Compound; Space group; System; Theory; Remark; Result
otherwise hydrogen-covered silicon (110) face; -; band of the Si-H stretch of SiH bonded to Ge and two Si (one mode per cell) beside the reacting site before the step Si2H6(g) → Si2H5* + H* (at two bonded surface atoms (bare Ge and bare Ge)), 1.3 nm² cell; rev-vdW-DF2; -; mean bond distance of the stretching bonds 1.511 angstrom
baddeleyite-type HfO2; -; Mg(Hf)-Zr(Hf) complex, charge -1, spin 1/2, about C1 symmetry, nucleus: Hf with 7 O at 2.03 to 2.21 Å, 2.16 Å from the atom with the most spin; DD-PBE0 on HSE06 geometries; this charge is never the stable one; spin density integrated over the atom's Voronoi cell -0.012 electrons
Ir(acac)3* → Ir(CH3C(O)CC(CH3)O)(acac)2* + H* on NH-modified Ir(211) (NH coverage 5.5 nm⁻²); -; 1.82 nm² cell, acac: acetylacetonate; RPBE//rev-vdW-DF2; "the layer rearranges into a higher form than its reference, and a lower one may exist; the search may have missed a lower arrangement of the layer; any barrier to entering the layer is left out"; apparent activation energy relative to the gas-phase reactant 2.94 eV
amorphous InGaO_x (In/Ga = 3/1); -; "O vacancy holding one H (charge -1; with two electrons trapped on metals)"; r²SCAN; "not checked against measurements; a learned potential made the glass; without the cell's charged background, about 0.2 eV higher per unit of positive charge; with the core hole its sign may differ; most sites may ionize in a larger cell; some sites aren't minima in HSE06; some sites include a lasting rearrangement of the glass; most sites are probably less stable than at charge +1"; "defect-induced change in the average initial-state 1s binding energy of the same oxygen atoms within 4 Å of the defect (mean across 18 sites) -0.06 eV; initial-state O 1s binding energy shift (averaged over O atoms within 4 Å of the defect, relative to the same atoms in the defect-free structure, minimum of 18 sites) -0.28 eV; initial-state ΔE_B(O 1s) (mean for the defect's O neighbors within 4 Å, referenced to the same atoms in the defect-free cell, highest of 18 sites) 0.26 eV"
an O vacancy with added SH near the interface of amorphous SiO2 on amorphous InGaZnO4; -; 1.3 Å into the amorphous InGaZnO4 from interface 1; TASK; "one site in one model; shallow levels aren't counted; the passivant doesn't stay bonded at the defect; includes a wider rearrangement of the stack"; "stable charge state at the a-InGaZnO4 VBM 5 e; most stable charge state when E_F lies at the CBM of a-InGaZnO4 1 e"
beta-Si3N4; P63/m; Hg(Si) center, charge 0, spin 1, about Cs symmetry, nucleus: N with 3 Si at 1.72 to 1.73 Å, 4.79 Å from the atom with the most spin, mean of 2 alike; HSE06; -; "isotropic ¹⁴N hfcc 2.36 MHz; axial part b of the ¹⁴N hyperfine interaction (A∥ = a_iso + 2b) 1.71 MHz; ¹⁴N quadrupole coupling constant e²qQ/h -2.07 MHz; nuclear quadrupole coupling asymmetry η 0.10; spin density integrated over the atom's Voronoi cell 0.059 electrons; integrated s spin density inside the atomic PAW sphere 0.002 electrons"
amorphous In-Ga oxide (In:Ga = 1:5); -; "O atom (bonded to 1 In and 2 Ga; 2.86 Å from the defect) at an O vacancy (charge 0; the missing O was bonded to 3 Ga; nearest metals Ga at 1.9 Å, Ga at 2.2 Å, Ga at 2.4 Å, Ga at 2.6 Å and Ga at 3.9 Å)"; r²SCAN; "not checked against measurements; a learned potential made the glass; with the core hole its sign may differ"; "O 1s binding energy shift in the initial-state approximation, relative to the O mean in the pristine film -0.01 eV; defect-induced initial-state shift in the O 1s binding energy of the same atom 0.49 eV"
ruthenium cluster (n = 6) on a bare monoclinic-phase WO3(001) substrate; -; unreacted with the surface; PBEsol; "the same calculation in r2SCAN+rVV10 missed its lab check; may include a change of the surface itself; the flat form isn't level"; energy of the heaped or upright form relative to the flat-lying form -3.18 eV
(0001)-oriented hexagonal La2O3 with a hydroxylated surface (OH coverage: 10.0 nm⁻²); -; "band of the bend of OH bonded to three La (the highest in wavenumber of 3 such; one mode per cell) at the reacting site after the step O-HfCl3* + H2O → O-HfCl2(OH)* + HCl (earlier: HfCl4 binds at O-H and loses Cl as HCl), 1.2 nm² cell"; r²SCAN+rVV10; "such values missed their lab check in r2SCAN+rVV10; one of several forms of this termination; the product may have lower forms"; "harmonic frequency 702 cm-1; harmonic wavenumber ν̃ of the deuterated analogue (D instead of H) 510 cm-1"
amorphous GaZnO_x (Ga/Zn = 1/1); -; "Zn atom (with a share of the trapped electrons; neighbours O at 2.00, 2.08 and 2.24 Å; nearest metal Zn at 2.42 Å; 2.84 Å from the defect) at an O vacancy holding one H (charge -1; as H on metal; the missing O was bonded to 1 Ga and 2 Zn; nearest metals Ga at 1.7 Å, Zn at 2.0 Å, Zn at 2.3 Å, Zn at 2.8 Å and Ga at 3.6 Å)"; LAK on r²SCAN geometries; "such values missed their lab check; a learned potential made the glass; it may ionize in a larger cell; metals trap two of the electrons"; "⁶⁷Zn quadrupole coupling constant (C_Q) -14.4 MHz; asymmetry parameter of the nuclear quadrupole interaction 0.32"
Hf-substituted 2H-MoTe2 (P63/mmc, 4.17% of Mo replaced, N_Hf = 5.4×10²⁰ cm⁻³); -; bulk layered crystal, periodic array of neutral dopants, at the undoped r2SCAN+rVV10 lattice, site symmetry mm2, no spin-orbit coupling; TASK on r²SCAN+rVV10 geometries; "not checked against measurements; another form is close in energy, and other methods may prefer it"; "shift on doping of the fourth-lowest level into which the valence band edge splits (minority spin) 0.358 eV; spectral weight of the fourth-lowest level into which the valence band edge splits (minority spin) 32 %"
Te-site-doped ZnTe (F-43m) with 5.6×10²⁰ I atoms per cm³ (3.12% of that sublattice); -; periodic array of neutral dopants, at the undoped r2SCAN+rVV10 lattice, no spin-orbit coupling; LAK on r²SCAN geometries; not checked against measurements; "L-valley energy relative to the conduction band minimum in the undoped host 0.255 eV; doping-induced change in the conduction valley offset E_L − E_c 0.021 eV"
Al0.75Sc0.25N:Ca,Hf (8.33 and 8.33 cat%, respectively), layered hexagonal structure with the layers fixed flat; -; stress-free, one quasi-random Al28Sc12Hf4Ca4N48 cell; r²SCAN+rVV10; -; "volume per cation site 23.03 Å3; lattice parameter ratio c/a 1.251"
low-cristobalite SiO2(101) (single-silanol coverage: 4.9 nm⁻²); -; "band of the bend of OH bonded to Si (mixed with the Si-O stretch of OH bonded to Si; motion of the slab's own bonds; the lower in wavenumber of 2 such; 4 modes per cell) at the reacting site before the step Ge-O-H* + HfCl4 → Ge-O-HfCl3* + HCl (earlier: GeCl4 binds at O-H and loses Cl as HCl, then H2O replaces the grafted group's Cl with OH, releasing HCl (three times)), 1.6 nm² cell"; rev-vdW-DF2; such values missed their lab check in r2SCAN+rVV10; intensity-weighted centroid of the harmonic frequencies 960 cm-1
isolated Ti adatom at the A-type step (square microfacet) of Mg(0001); -; -; transition-state theory on r²SCAN+rVV10; "this method missed its lab check on barriers; the search for paths was incomplete; the adatom is metastable, as it's lower once it enters or rearranges the surface; a saddle lies slightly off the traced path"; "adatom jump rate per path on the terrace at 25 °C 3.5e+10 s⁻¹; adatom jump rate per path on the terrace at 100 °C 7.7e+10 s⁻¹"
H-terminated diamond(100)-(2×1) with one H per dimer atom; -; etch step Cl2(g) → 2 Cl (near the surface, with no covalent bond to it), with none of the surface's bonds parted (the first reaction of Cl2 near the C-C dimer bond of (*C)2(*CH)CH), 1.01 nm² cell; transition-state theory on r²SCAN+rVV10; "this method missed its lab check on barriers; a spin crossing wasn't calculated; another bond may react more easily; its electronic state is in doubt"; "lg(r/s⁻¹) per free surface site at 25 °C, starting from the gas at a pressure of 1 Torr -15.7; lg(r/s⁻¹) per free surface site at 250 °C, starting from the gas at a pressure of 1 Torr -7.4; lg(r/s⁻¹) per free surface site at 600 °C, starting from the gas at a pressure of 1 Torr -2.9; lg(k/s⁻¹) at 25 °C, reactant already adsorbed -9.3; lg(k/s⁻¹) at 250 °C, reactant already adsorbed 0.0"
gaseous POI2; -; name: diiodooxophosphorus; binary-encounter-Bethe (BEB) theory on Hartree-Fock orbitals with an ωB97M-V threshold; this method missed its lab check; maximum total EI cross section 13.6 Å²
atomic Mo adsorbate on Si-terminated Mo3Si(110) with a preadsorbed Si density of 17.7 per nm²; -; 1.35 nm² cell; optB88-vdW//rev-vdW-DF2; "the same calculation in rev-vdW-DF2 missed its lab check on clean surfaces; the surface itself rearranges; an adsorbed state may be short-lived; the search may have missed a lower arrangement of the layer"; "ΔE_f (reference: Mo(s)) 0.59 eV; adsorption energy difference from the bare surface (positive if weaker) -0.60 eV"
SiH2Cl2* → SiH2Cl* + Cl* on W-precovered, Si-terminated tetragonal WSi2(112) (18.5 W/nm²); -; 1.24 nm² cell; harmonic transition-state theory on rev-vdW-DF2; "this method missed its lab check on clean surfaces' barriers; the surface itself rearranges; an adsorbed state may be short-lived; it may split as it lands; the layer is metastable; only an estimate, as no saddle converged; further bonds break past the saddle"; "log10 k_fwd (s⁻¹) at 200 °C 12.5; log10 k_fwd (s⁻¹) at 300 °C 12.5; log10 k_fwd (s⁻¹) at 400 °C 12.6"
RhH(CO)4* → Rh(CO)4* + H* on Rh(111) already carrying 6.0 × 10¹⁴ CO/cm²; -; 1.01 nm² cell; RPBE//rev-vdW-DF2; "the layer rearranges into a higher form than its reference, and a lower one may exist; the clean surface was searched harder than the layer; it binds differently on the clean surface; the clean surface's value is doubtful"; change in apparent activation energy relative to the clean surface, both measured from the gas phase 1.15 eV
zircon-type HfSiO4; -; substitutional vanadium impurity at the Si site; r²SCAN; -; "d_NN(V–O) at q = -2 1.90 angstrom; Δr(V) from the lattice site, q = -2 0.00 angstrom"
perovskite-type KTaO3; -; (110) film at 0% biaxial strain, space group Pm-3m, pseudocubic axes a ≤ b; PBEsol on r²SCAN+rVV10 geometries; this method missed its lab check; "optical dielectric constant ε_opt (E ∥ a) 5.46; electronic dielectric constant ε_∞ along b 5.46; cc component of the high-frequency dielectric tensor ε_∞ 5.46"
InGaZnO4; P2/m; N(O)-Zn(Ga) complex, with its cations ordered, on the O site with 1 Ga + 3 In neighbours at a mean 2.15 Å, net spin 1 μB at charge +3 and 2 μB at charge +2, in a metastable form at charge +2; HISS; "it has rearranged away from the named sites; an unsure charge correction; such values missed their lab check"; "Franck–Condon energy E_FC in final charge state +3, from the ground-state geometry of initial charge state +2 1.25 eV; S (q = +3, from the q = +2 geometry) 50; effective vibrational quantum ħΩ at charge +3 along the generalized coordinate Q between charge states +3 and +2 21 meV; effective vibrational quantum ħΩ at charge +2 along the generalized coordinate Q between charge states +3 and +2 20 meV; emission bandwidth at 0 K for hole capture by a center of charge +2 0.48 eV"
W60Si15C25 as a non-crystalline solid; -; melt-quenched, atoms at rest; r²SCAN + Kubo-Greenwood on PBEsol geometries; "this method missed its lab check on glasses; a learned potential made the glass"; residual (temperature-independent) part of the resistivity 166 μΩ·cm
Pca2_1 ZrO2 (101) slab in vacuum (8 cation layers); -; polar axis c, with 1 HF taken up on each face per 37 Å² cell; r²SCAN+rVV10; "not checked against measurements; includes the effect of the field from its faces' net charge; it may have no barrier to the lower form; only metastable"; "excess stress per surface in the direction of the 5.06 Å cell edge (positive values tensile) -2.53 N/m; half the slab's total excess 2D stress perpendicular to the 5.06 Å lattice vector (tensile positive) 1.62 N/m; abs. excess shear stress (per face, along the 5.06 Å cell axis) 0.11 N/m"
Na2Si2O5 with an amorphous structure; -; reaction Si-O + HF → Si-F + H-O of one molecule with one Si-O bond, at one 1.57 Å bond picked for a low transition state, with the attacked Si bonded to 4 O, and the leaving O to 1 Si and 3 Na at angles of 94°, 99° and 127° to the bond; transition-state theory on r²SCAN+rVV10; "not checked against measurements; a learned potential made the glass; other bonds change too; may be several orders of magnitude too high; the search is unsure in glasses with a metal; includes the molecule's move from another atom, where it may react more easily; rough, as the saddle's unstable mode wasn't resolved; the attacked bond doesn't fully break; a higher saddle may lie on the way; no tunnelling or back reaction"; common logarithm of the rate constant in s⁻¹ at T = 25 °C, given a molecule neighboring the bond 11.1
hydroxylated α-Al2O3(0001) slab carrying 15.3 bridging OH groups per square nanometer of surface; -; C atom (bonded to 3 H and C) of intact adsorbed AlH3(NEtMe2), coverage 0.73 per nm²; PBEsol ΔSCF on r²SCAN+rVV10 geometries; its lab check passed, but had no case like this; C 1s binding energy (referenced to the vacuum level of the adsorbate-free surface, calibrated to one measured line) 289.92 eV
w-AlN; -; S(N) center, charge 0, spin 1/2, about Cs symmetry, nucleus: S with 4 Al at 2.21 to 2.31 Å, part of the defect, 2.31 Å from the atom with the most spin; PBEsol on HSE06 geometries; the isotropic part lacks core polarization; "A_iso(³³S) -0.40 MHz; uniaxial hyperfine constant (A∥ − a)/2 of sulfur-33 0.10 MHz"
one Cs atom on free-standing monolayer 1H-MoTe2 with one Te vacancy in the upper face; -; -; RPBE on r²SCAN+rVV10 geometries; the same calculation in r2SCAN+rVV10 missed its lab check; "binding energy at the most stable site, relative to the free atom (positive = bound) 1.90 eV; saddle-point energy for permeation relative to the free atom 2.40 eV; energy change from an adatom on the pristine sheet to the most stable site -0.94 eV; transition-state energy for passing through the sheet, relative to an adatom on the pristine sheet 3.36 eV"
the reaction Ru(PhEt)(chd)* + O* → Ru(cyclo[C(CH2CH2)CHCHCHCHCH])(chd)* + OH* on Ru(10-15) precovered with 5.9 O per nm²; -; 1.69 nm² cell, PhEt: ethylbenzene, chd: 1,3-cyclohexadiene; optB88-vdW//rev-vdW-DF2; "the same calculation in rev-vdW-DF2 missed its lab check on clean surfaces' barriers; a bond is so stretched that an adsorbate may be little more than its pieces; the layer rearranges into a higher form than its reference, and a lower one may exist; the barrier may be far too high, as the path may not begin at the reactant's lowest pose; the search may have missed a lower arrangement of the layer"; activation barrier from reactants adsorbed at infinite separation 2.44 eV
Cl-decorated V_S near the interface between amorphous SiO2 and monolayer MoS2; -; 1.5 Å into the monolayer MoS2 from interface 1; HSE06+D3(BJ); one site in one model; "net spin polarization N↑ − N↓ in charge state +1 0.00 μB; d(Cl–Mo), shortest bond of the Cl atom, q = +1 2.454 angstrom; IAO charge on the chlorine atom (q = +1) -0.07 e"
amorphous In-Zn oxide (In:Zn = 1:2); -; "Zn atom (bonded to 4 O; 2.85 Å from the defect) at an O vacancy holding one H (charge +1; as H on metal; the missing O was bonded to 1 In and 3 Zn; nearest metals Zn at 1.7 Å, In at 1.9 Å, Zn at 2.2 Å, Zn at 2.7 Å and In at 3.3 Å)"; r²SCAN; "not checked against measurements; a learned potential made the glass; without the cell's charged background, about 0.2 eV higher per unit of positive charge; with the core hole its sign may differ"; "Zn 1s binding energy shift in the initial-state approximation, relative to the Zn mean in the pristine film 0.19 eV; defect-induced initial-state shift in the Zn 1s binding energy of the same atom 0.04 eV"